{"formula": "baddeleyite (zirconia)", "case": "F-Nb pair (F_i–Nb_Zr), charge -1, spin 1/2, about C1 symmetry, nucleus: Zr with 7 O at 2.05 to 2.30 Å, 3.38 Å from the atom with the most spin", "xc": "DD-PBE0 on HSE06 geometries", "remark": "hardly checked against measurements for such a metal; the isotropic part lacks core polarization", "⁹¹Zr dipolar hyperfine term T (A∥ = a_iso + 2T) [MHz]": 0.41}
{"formula": "[Ba(C5H7O2)(OH)(H2O)7] in aqueous solution", "case": "distorted bicapped square antiprismatic, singlet, ligand bound by 2 carbonyl O; ligand, in any protonation state: acetylacetonate", "xc": "ωB97M-V/SMD//B3LYP-D4 with no outer waters", "q_IAO(Ba) [e]": 1.82, "intrinsic atomic orbital charge on the acetylacetonate ligand [e]": -0.84, "IAO group charge averaged over the water ligands [e]": -0.06, "IAO charge on the hydroxide ligand [e]": -0.58, "IAO charge on the most positive H [e]": 0.420}
{"formula": "H-covered 3C-SiC(001)-2×1", "case": "reaction H* + H* → H2(g) (recombinative desorption) at the two atoms of one dimer (Si-H and Si-H), 1.52 nm² cell", "xc": "RPBE//r²SCAN+rVV10", "remark": "r2SCAN+rVV10 missed its lab check on barriers; a higher saddle may lie on the way; other bonds change too", "activation energy Ea [eV]": 3.32, "reverse activation barrier measured from the adsorbed final state [eV]": 0.54}
{"formula": "amorphous In-Ga-Zn oxide (In:Ga:Zn = 3:2:1)", "case": "O atom (bonded to 2 In and 1 Ga at 1.85 to 2.10 Å), defect-free, quenched sample 4", "xc": "HSE06 on r²SCAN geometries", "remark": "such values missed their lab check; a learned potential made the glass", "electric quadrupole coupling constant C_Q of the O-17 nucleus [MHz]": 6.13}